First-principles data

compound; space group; system; theory; remark; a_iso(²⁷Al) [MHz]; ²⁷Al dipolar hyperfine coupling b (A∥ = a_iso + 2b) [MHz]
wurtzite aluminum nitride; -; defect pair of Ge replacing Al and Zr replacing Al, charge -1, spin 1/2, about Cs symmetry, nucleus: Al with 4 N at 1.88 to 1.90 Å, 5.3 Å from the atom with the most spin, mean of 2 alike; hybrid DFT (HSE06); the isotropic part lacks core polarization; 8.49; 0.59
α-Al2O3; R-3c; interstitial Ta, charge 0, spin 1/2, about C1 symmetry, nucleus: Al with 5 O at 1.84 to 2.09 Å, 2.58 Å from the atom with the most spin; PBEsol on HSE06 geometries; the isotropic part lacks core polarization; -63.6; -1.03
baddeleyite (zirconia); -; defect pair of Al replacing Zr and Si replacing Zr, charge 0, spin 1/2, about C1 symmetry, nucleus: Al with 6 O at 1.87 to 2.02 Å, part of the defect, 4.98 Å from the atom with the most spin; PBEsol on HSE06 geometries; "a lower, rearranged state exists; the isotropic part lacks core polarization"; 0.34; 0.31
alpha-quartz silica; P3221, No. 154; defect pair of Al replacing Si and S replacing O, charge +2, spin 1/2, about C1 symmetry, nucleus: Al with 4 O at 1.66 to 1.92 Å and 1 Si at 2.62 Å, part of the defect, 3.57 Å from the atom with the most spin; PBEsol on HSE06 geometries; the isotropic part lacks core polarization; -1.41; 0.49
m-hafnium oxide; -; defect pair of Al replacing Hf and La replacing Hf, charge -1, spin 1/2, about C1 symmetry, nucleus: Al with 6 O at 1.85 to 2.22 Å, part of the defect, 1.87 Å from the atom with the most spin; r²SCAN on HSE06 geometries; "this charge is never the stable one; the isotropic part lacks core polarization"; -12.2; 0.77
sinoite (disilicon dinitride oxide); -; defect pair of Al replacing Si and P replacing Si, charge -1, spin 1/2, about C1 symmetry, nucleus: Al with 1 O at 1.78 Å and 3 N at 1.82 to 1.84 Å, part of the defect, 2.9 Å from the atom with the most spin; r²SCAN on HSE06 geometries; "this charge is never the stable one; the isotropic part lacks core polarization"; -8.97; 0.30
periclase (magnesium oxide); -; defect pair of Al replacing Mg and B replacing Mg, charge +1, spin 1/2, about Cs symmetry, nucleus: Al with 6 O at 1.91 to 2.07 Å, part of the defect, 3.5 Å from the atom with the most spin; PBEsol on HSE06 geometries; the isotropic part lacks core polarization; 6.71; 0.45
bixbyite yttrium oxide; -; Al replacing Y, charge -1, spin 1/2, on the Y site with 6 O at a mean 2.28 Å, about C1 symmetry, nucleus: Al with 4 O at 1.85 to 1.89 Å, part of the defect, 3.64 Å from the atom with the most spin; DD-PBE0 on HSE06 geometries; the isotropic part lacks core polarization; 18.5; 0.53